DFT results

Crystal; Symmetry; Case; Theory; Remark; Result
HfWO4; Cmmm; -; SevenNet-0 (machine-learned potential); doubtful: it relaxed to a cell whose proportions differ from the given one's by over 8%; softest optical mode frequency at q = 0 (negative if unstable) 66.56 1/cm
Y3NpSb4; Pm-3m, no. 221; -; GGA-PBEsol; -; "aggregate shear-wave velocity V_S 2.154 km/s; Debye temperature from elastic constants 234.0 K"
Cu5Sb; -; film with its surfaces parallel to the (010) planes, around 8 angstroms thick, outermost antimony swapped out for bismuth; HSE; doubtful; near-Fermi-level density of states (DOS, window half-width ≈ 0.2 eV) 0.161 states/eV per atom
SrRhPdP2; I-4m2, no. 119; (100)-oriented surface, thickness t = 8.3 Å; HSE; -; calculated band gap 0.00 eV
Ca2CuSb; I4/mmm, no. 139; -; LDA; -; calculated band gap 0.00 eV
W2MoN3; C2, no. 5; neutral point defect W_Mo, supercell size: 36 atoms; HISS; -; near-Fermi-level density of states (DOS, window half-width ≈ 0.4 eV) 0.434 states/eV per atom
MgLa4Cu; P4/mmm, no. 123; (110)-oriented surface, thickness t = 10.4 Å; HSE; -; vacuum work function 2.87 eV
Cs3PSe3; R3m, no. 160; -; HSE; -; "lattice constant a 11.45 Å; c-axis length 7.220 Å; crystallographic density D_x 4.054 g/cm³; mean nearest-neighbour distance 2.843 Å; mean nearest-neighbor distance d_NN(Se) 2.267 Å"
ordered Cd0.25Hg0.75S0.25Te0.75; Amm2, no. 38; -; Stillinger-Weber (force field); -; "shear modulus (VRH average) 17.73 GPa; Hill-averaged Young's modulus 47.22 GPa; Poisson's ratio (Voigt–Reuss–Hill average) 0.331; longitudinal acoustic velocity (polycrystalline average) 3.066 km/s; aggregate shear-wave velocity V_S 1.540 km/s; Debye temperature from elastic constants 163.1 K"
MgAl2Se4; I-42m, no. 121; -; PBE0; -; "calculated width of the largest electronic gap close to E_F 3.748 eV; calculated gap between the highest occupied and lowest unoccupied levels 3.748 eV"
LaCu2Al3; P6/mmm, no. 191; point defect Pd_Cu, on 1 of 18 sublattice sites; r²SCAN; -; near-Fermi-level density of states (DOS, window half-width ≈ 0.4 eV) 0.295 states/eV per atom
wurtzite boron phosphide; -; point defect Ni_B, on 1 of 36 sublattice sites; GGA-PBEsol; doubtful: the moment doesn't fit the electron count, so bands are partly filled on this k-mesh; "total spin moment per cell 0.885 μ_B; largest local spin magnetic moment μ_spin 0.284 μ_B"
Pt5Cu7; C2/m; (010) surface, 8.1 Å film; r²SCAN; -; vacuum work function 4.74 eV
Sc2AsSb; P4/mmm; (110) surface, 11.2 Å film; HSE; doubtful: it includes the strain energy of another functional's geometry; surface formation energy 0.55 J/m²
YScZnIn; F-43m, no. 216; neutral point defect V_In, 32-site supercell, all Δμ = 0 relative to the elemental phases; r²SCAN; -; defect formation enthalpy ΔH_f 1.90 eV
InAl2P2As; Cm, no. 8; -; HSE; -; "calculated lowest direct band-gap energy E_dir 2.361 eV; direction-averaged hole mass m_h (harmonic mean) 0.298 mₑ"